Compound  Symmetry  System  Theory  Remark  Formation energy [eV per atom]
Sc2S2Te  Immm, #71  -  PBEsol  -  -1.72
Hf3CN2  C2/m, #12  ordering with C2/m symmetry, 44% of pairs unlike  PBEsol  -  -1.71
Zr4Mn2Ir4NiPtAl4  I-42m  -  HSE06  doubtful: it includes the strain energy of another functional's geometry  -0.73
HfCrCN  P3m1, #156  -  PBEsol  not the ground state  -0.42
MgCu2In2S5  P1, #1  ordered variant in P1  r2SCAN  -  -0.81
LuIn2  P6/mmm  -  r2SCAN  -  -0.42
Co3Pt4Cu  P4/mmm, #123  -  vdW-DF-cx  doubtful: it includes the strain energy of another functional's geometry  -0.09
Ga3TiSn2N2  P3m1, #156  -  r2SCAN+SOC  -  -0.19